Calculated properties

At the DFT (r2SCAN) level, SrAl₈ (#139) shows a theoretical energy gap of 0.00 eV.
According to DFT (r2SCAN), SrCuSi (#187) has a theoretical energy gap of 0.00 eV.
At the hybrid DFT (HSE06) level, PaI₄F (#87) shows a theoretical energy gap of 2.36 eV.
According to hybrid DFT (HSE06), Co₃IrPt₄ (#51) has a theoretical energy gap of 0.00 eV.